DFT results

| Formula | Case | Method | Remark | Result |
|---|---|---|---|---|
| (111)-oriented TiN with O on every N site of the next growth layer and H attached to one of every three such O atoms | surface Ti atom (bonded to 3 O, and to O and 2 Cl of the adsorbate; 1.1 Å above the adsorbate-free surface's top heavy atom) beside intact adsorbed MoOCl4, adsorbate coverage of 1.08 per nm² | PBEsol ΔSCF on r2SCAN+rVV10 geometries | its lab check passed, but had no case like this; an idealized termination; its calibration, in a metal, may not carry over; a bond of the surface opens | core-level Ti 2p3/2 binding energy (from the Fermi level, calibrated to one measured line) 455.04 eV |
| clean C54 TiSi₂(001) surface | surface Ti atom (bonded to H and 8 Si, and to C and Al of the adsorbate; 0.1 Å above the adsorbate-free surface's top heavy atom) beside intact adsorbed AlMe3, adsorbate coverage of 0.64 per nm² | RPBE ΔSCF on r2SCAN+rVV10 geometries | its lab check passed, but had no case like this; the thin slab distorts; the surface is metastable, as it has a lower form; its calibration, in a metal, may not carry over; a bond of the surface opens | core-level Ti 2p3/2 binding energy (from the Fermi level, calibrated to one measured line) 454.03 eV |
| clean anatase-TiO₂(101) slab | surface Ti atom (bonded to 5 O, and to O of the adsorbate; 0.5 Å below the adsorbate-free surface's top heavy atom) beside the adsorbed product of the step MoO2Cl* → MoO2* + Cl* (earlier: MoO2Cl2 dissociates at its bond to Cl), adsorbate coverage of 0.86 per nm² | PBEsol ΔSCF on r2SCAN+rVV10 geometries | its lab check passed, but had no case like this; its calibration, in a metal, may not carry over; the product may have lower forms; less sure for a transition metal in a compound | core-level Ti 2p3/2 binding energy (from the vacuum level of the adsorbate-free surface, calibrated to one measured line) 462.93 eV |